First-principles data

formula	case	method	remark	lowest-energy charge state over the entire In0.5Ga0.5As bandgap [e]
interstitial O near the interface of Al2O3 on cation-terminated In0.5Ga0.5As(001)	0.7 Å into the In0.5Ga0.5As from interface 2, the lower cation-terminated (001) face of In0.5Ga0.5As against Al2O3, bonded to 1 Al + 1 Ga + 1 In at charge 0, bonded to 1 Al + 1 Ga at charge -2	HISS	one site in one model; shallow levels aren't counted; the defect moves or rebonds away from this site	0.00